At the DFT-r2SCAN level, orthorhombic In₂ZnCa in Cmcm shows a width of the hyperbolic region of 0.00 eV and a mean interband ε″ (800–2500 nm) of 34.
According to r2SCAN+rVV10, monoclinic ZrU₂Rb₂Se₆ in C2/m has a U-site μ_spin magnitude (incl. SOC) of 2.36 μ_B, a Zr-site μ_spin magnitude (incl. SOC) of 0.28 μ_B and a net spin moment μS from a spin-orbit calculation of 5.78 μB per formula unit.
According to DFT-r2SCAN, SiSeBr in P2/m has a bandgap (r2SCAN, SOC not included) of 2.27 eV.
According to r2SCAN+rVV10, C15H13MnNO5 in P-1 has an elastic modulus c24 of 9.5 GPa, an elastic modulus c25 of 2.3 GPa, an elastic modulus c26 of -2.5 GPa, an elastic modulus c34 of 10.9 GPa, an elastic modulus c35 of 8.0 GPa and an elastic modulus c36 of -6.8 GPa.
According to DFT-r2SCAN, orthorhombic AlLa₃ in Pmmn has an interband part of Im ε(ω) at a photon energy of 0.5 eV of 73, an interband part of Im ε(ω) at a photon energy of 0.75 eV of 55, an interband part of Im ε(ω) at a photon energy of 1 eV of 43, an interband part of Im ε(ω) at a photon energy of 1.25 eV of 43, an interband part of Im ε(ω) at a photon energy of 1.5 eV of 39 and an interband part of Im ε(ω) at a photon energy of 2 eV of 29.
At the DFT-r2SCAN level, tetragonal InRuNi₂B in P4/mmm shows a 3d orbital population per Ni atom (occupied states) of 8.8, an occupied Ni 3d band centre relative to EF of -1.87 eV, a 4d orbital population per Ru atom (occupied states) of 7.4, an occupied Ru 4d band centre relative to EF of -2.64 eV, a 5s orbital population per In atom (occupied states) of 1.1 and an occupied In 5s band centre relative to EF of -6.49 eV.
At the DFT-r2SCAN level, tetragonal Rh₂YGe in I4/mmm shows a Bader partial charge averaged over Y sites of 1.61 e, a Bader partial charge averaged over Rh sites of -0.76 e and a Bader partial charge averaged over Ge sites of -0.09 e.
According to DFT-r2SCAN, rhombohedral Bi₂KSbO₆ in R3 has a 3p orbital population per K atom (occupied states) of 5.9, a band center ε_3p − E_VBM of occupied K states of -12.05 eV, a 6s orbital population per Bi atom (occupied states) of 1.8, a band center ε_6s − E_VBM of occupied Bi states of -8.54 eV, a 6p orbital population per Bi atom (occupied states) of 1.3 and a band center ε_6p − E_VBM of occupied Bi states of -3.76 eV.